ZnMn2GeO6 in R3 | r²SCAN with spin–orbit coupling | MAE density 0.088 MJ/m³ | MAE 0.028 meV per magnetic atom
Al2ZnMn in I-4m2 | r²SCAN with spin–orbit coupling | MAE density 0.018 MJ/m³ | MAE 0.0062 meV per magnetic atom
Sn4PtRhSr2 in Amm2 | r2SCAN meta-GGA | asymmetry parameter of the electric field gradient at Rh 0.08 | EFG Vzz (Pt) -8.02 ×10²¹ V/m² | asymmetry parameter of the electric field gradient at Pt 0.44
GaIrZr2 in P21/m | r2SCAN meta-GGA | EFG Vzz (Ir) 26.4 ×10²¹ V/m² | asymmetry parameter of the electric field gradient at Ir 0.04 | absolute value of the nuclear quadrupole coupling constant of iridium 521 MHz | max. NQR freq. (Ir) 260 MHz
Ir4NbCa2Ge3 in P-4m2 | r2SCAN meta-GGA | EFG Vzz (Nb) -0.16 ×10²¹ V/m²
Mn8BaO16 in P2/c | r²SCAN+U shifted to the HSE06 gap | absorption coefficient at 589 nm from direct transitions 17 per μm
AuNa2K3P2 in P63/mmc, 197Au Mössbauer spectroscopy | r²SCAN+rVV10 | gold quadrupole splitting Δ -7.17 mm/s | EFG Vzz (Au) -67.6 ×10²¹ V/m² | asymmetry parameter of the electric field gradient at Au 0.00
Au2Pt2Sr5 in Cmce | r2SCAN meta-GGA | EFG Vzz (Pt) -16.9 ×10²¹ V/m² | asymmetry parameter of the electric field gradient at Pt 0.25 | EFG Vzz (Au) -2.08 ×10²¹ V/m² | asymmetry parameter of the electric field gradient at Au 0.07 | absolute value of the nuclear quadrupole coupling constant of gold 27.5 MHz | max. NQR freq. (Au) 13.8 MHz